Li3As (space group Fm-3m) by PBE+D3 => computed Eg (direct) 2.767 eV
cubic ordered Mg0.75Zn0.25O (space group Pm-3m) by rigid-ion Morse (force field) => bulk modulus 173 GPa
orthorhombic GeSi2 (space group Imma), at p = 3 GPa by GW (G0W0@PBEsol) => computed Eg (direct) 1.371 eV
ZrO2 (space group Pca21), -1.6% uniaxial strain along [001] by GGA-PBE => ε(0) 27.6; vs experiment: unstrained ZrO2 (phase not stated): static permittivity 25